DFT results

reaction H2O2* → 2 OH* on Mo(110) precovered with 1.1 PhMe per nm², 1.75 nm² cell; r2SCAN+rVV10//rev-vdW-DF2 (remark: the same calculation in rev-vdW-DF2 missed its lab check on clean surfaces' barriers; a lower path, on which other bonds change too, may exist; no saddle, as the path falls straight to the products; a reactant or product has no intact minimum); highest energy on the proposed pathway, referenced to products adsorbed on separate slabs 5.61 eV; highest energy on the proposed pathway, relative to the vapor-phase reactant -1.02 eV